First-principles data

Crystal & Space group & System & Theory & Remark & Result \\
\hline
Al₅In₂As₆Sb & R3m & Si substitutional on As (SiAs) (site 3 of 6), 4.17% Si & PBEsol & - & calculated occupied-unoccupied gap 0.000 eV \\
GaAlPSb & P3m1 & neutral Al vacancy (next to 1 P and 3 Sb), 48-atom cell & r²SCAN & - & calculated occupied-unoccupied gap 0.000 eV \\
Ga₂In₂S₃Se₃ & R3 & Zn substitutional on Ga (ZnGa) (site 2 of 2), 25% Zn & PBEsol & - & calculated occupied-unoccupied gap 0.000 eV \\
PbSnS2 & P1 & In substituting for Sn (site 3 of 3), 1 in 6 & PBEsol & - & calculated occupied-unoccupied gap 0.000 eV \\
Bi₂MgO₆ & P4₂/mnm & Ni substitutional on Bi (NiBi), 1 in 8 & PBEsol & doubtful: the cell isn't fully relaxed & calculated occupied-unoccupied gap 0.000 eV \\
Hg₇CdS₃Te₅ & P1 & - & HSE06 & - & calculated occupied-unoccupied gap 0.104 eV \\
Cr₅TlSe₈ & P1̄ & Ti substitutional on Cr (TiCr) (site 1 of 3), 1 in 10 & HSE06 & - & calculated occupied-unoccupied gap 0.826 eV; net spin magnetic moment per cell 28 μB; maximum site-projected spin moment 3.212 μB \\
In5Ga2N7 & I-4m2 & As substituting for N (site 1 of 4), 7.14% As & HSE06 & - & calculated occupied-unoccupied gap 0.141 eV \\
Si5C3 & I-42m & Sb substituting for Si (4-fold site), 10% Sb & HSE06 & - & calculated occupied-unoccupied gap 0.000 eV \\
Ga₄TeSe₃ & Pmn2₁ & Br substitutional on Te (BrTe), 1 in 4 & HSE06+D3(BJ) & - & calculated occupied-unoccupied gap 0.000 eV \\
MgCd2S2Se & Imm2 & Bi substituting for Se, 1 in 5 & LDA & - & calculated occupied-unoccupied gap 0.000 eV \\
SnAlAgSe₄ & Imma & Hg substitutional on Al (HgAl), 1 in 4 & r²SCAN & - & calculated occupied-unoccupied gap 0.000 eV \\
Ca2Sb2O7 & Fd-3m & Bi substituting for Sb, 1 in 8 & HSE06 & - & calculated occupied-unoccupied gap 0.882 eV \\
Mo₄SSe₃Te₄ & P1 & neutral S-on-Mo antisite defect (SMo) (next to 2 S, 2 Se and 2 Te), 24-atom cell & HSE06 & - & calculated occupied-unoccupied gap 0.000 eV \\
wurtzite MgTe & P63mc & Ti substituting for Mg, 1 in 24 & r2SCANh & - & calculated occupied-unoccupied gap 2.439 eV; net spin magnetic moment per cell 2 μB; maximum site-projected spin moment 1.633 μB \\
Ra₂AsI & R3̄m & neutral I vacancy (VI), 28-atom cell & B3LYP & - & calculated occupied-unoccupied gap 0.868 eV; net spin magnetic moment per cell 1 μB; maximum site-projected spin moment 0.011 μB \\
Zn₄CsAs₃ & P4/mmm & Ra substitutional on Cs (RaCs), 1 in 4 & r2SCAN+SOC & - & calculated occupied-unoccupied gap 0.000 eV \\
CdIn2Se4 & I41/amd & - & PBEsol & - & calculated occupied-unoccupied gap 0.000 eV \\
CuSr₂B₂O₆ & P2₁/c & - & HSE06 & - & calculated occupied-unoccupied gap 3.767 eV; maximum site-projected spin moment 0.732 μB \\
PtSSe & - & Cl substitutional on Se (ClSe) in a sheet, 1 in 12 & r2SCAN+SOC & doubtful: a missing or small moment may come from starting with too little spin, or none & calculated occupied-unoccupied gap 0.000 eV \\
TiTlCs₂Br₆ & I4/mmm & Se substitutional on Br (SeBr), 1 in 18 & HSE06 & - & calculated occupied-unoccupied gap 2.331 eV; net spin magnetic moment per cell 2 μB; maximum site-projected spin moment 0.912 μB \\
InAl5Sb6 & P3m1 & neutral Sb vacancy (site 4 of 6), 48-atom cell & TASK & - & calculated occupied-unoccupied gap 0.000 eV \\
In8P5Sb3 & P1 & Se substituting for Sb (site 1 of 3), 1 in 6 & r²SCAN & - & calculated occupied-unoccupied gap 0.000 eV \\
silver indium selenide & R3̄m & Ca substitutional on In (CaIn), 25% Ca & PBEsol & - & calculated occupied-unoccupied gap 0.000 eV \\